First-principles data

| Compound | Space group | Case | Functional | Compression modulus [GPa] |
|---|---|---|---|---|
| Ga<sub>3</sub>PSb<sub>2</sub> | Imm2 | - | DFT-PBEsol | 61 |
| WSi2Ru | Fm-3m | - | DFT-PBEsol | 254 |
| Na3As-type Na<sub>3</sub>Sb | - | - | DFT-PBEsol | 21 |
| TiMoN<sub>2</sub> | Imm2 | (001) in-plane biaxial strain of -1.6% | DFT-PBEsol | 379 |
| Ca3PbS4 | Pm-3m | - | DFT-PBEsol | 61 |
| Co<sub>3</sub>NiSi<sub>8</sub> | Pm-3m | - | DFT-PBEsol | 190 |
| VO | Pm-3m | - | DFT-PBEsol | 283 |
| NiCuAl | P3m1 | - | DFT-PBEsol | 152 |